Calculated properties

According to PET-OMat-S (machine-learned potential), RuGe (P6/mmm, hexagonal) (lattice fixed to that of FeGe) has a K_0 of 338 GPa.
According to DD-r²SCANH, Na2LiPSe4 (I-4) has an onset energy of strong light absorption (abs. coeff. 10/μm) of 4.677 eV, a reflectivity R(λ = 589 nm) of 13.84 %, a n at 589 nm of 2.185, an extinction coefficient κ (λ = 589 nm) of 0.000, a n at 193 nm of 2.427 and an extinction coefficient κ (λ = 193 nm) of 1.358.
At the r²SCAN0 level, Cd2SnSiAs4 (Aem2, orthorhombic) (remark: doubtful: it includes the strain energy of another functional's geometry) shows an energy difference ΔE with respect to the I-4 ordered configuration of 27.97 meV per atom.
At the DFT (r2SCAN) level, Hf2ZrGe2 (P4/mbm, tetragonal) shows an enthalpy of formation of -0.8 eV atom⁻¹.